DFT results

When Mn0.50Zn0.50 (alloy, β1, CsCl type, Pm-3m) is measured, the ordered moment is 3.4 μB (for Mn, canted, total Mn moment, neutron diffraction). MnZn (Pm-3m) was studied in PBEsol (remark: not the ground state), where its electronic DOS in a window of about ±0.2 eV centered on the Fermi energy equals 0.528 states/eV per atom, its mean carrier speed at the Fermi energy equals 3.428 10⁵ m/s, its spin polarization near the Fermi level equals 3.25 % and its largest local spin magnetic moment μ_spin equals 3.074 Bohr magnetons.
Ba2YBiO6 (Fm-3m) (lattice parameters set to Ba2YNbO6 values) was studied in PBEsol, where its bulk elastic modulus equals 164 GPa.
WSSe (P-6m2) was studied in PBE+D3(BJ), where its arithmetic mean of the Voigt and Reuss shear moduli equals 47.42 GPa, its modulus of elasticity (Hill average) equals 113.2 GPa, its elastic modulus C11 equals 227.8 GPa, its elastic modulus C12 equals 44.41 GPa and its elastic modulus C13 equals 11.60 GPa.
Within PBEsol, Nb3Ta3Al2 (R32) is found to have a mean atomic volume of 17 Å3/atom.